First-principles data

Compound  Space group  Case  Method  Remark  Result
BaMnPF  P4/nmm  -  LDA+U  -  DOS within ~0.2 eV of E_F 0.150 states/eV per atom; spin polarization ratio near the Fermi energy -34.88 %; maximum atom-resolved spin moment 4.414 μ_B
BaCu2Al(11-20)  R-3m  thickness t = 12.8 Å  WC  doubtful: it includes the strain energy of another functional's geometry  E_surf 1.00 J/m^2
Pb3TeO4I2  Amm2  -  PBEsol  -  enthalpy of formation -1.12 eV per atom
Ta2GaC MAX phase  P63/mmc  P substituting for C, 1 in 8  r2SCAN  -  DOS within ~0.4 eV of E_F 0.388 states/eV per atom